Simulation summary

Calculations on rhombohedral YAl(BO3)2 (R-3) with DFT-r2SCAN yield a shear modulus of 87 GPa and a Young's modulus of 225 GPa.
Calculations on KTmSe2 (R-3m) with r2SCAN+rVV10 yield an energy of formation of -2.05 eV per atom.
Calculations on orthorhombic SrCaSn2O6 (Pmc2_1) with DFT-HSE06 yield a volume of 12.8 Å³ per atom.
Calculations on Mo4Ga3Al17 (R32) with DFT-r2SCAN yield a volume of 15.2 Å³ per atom.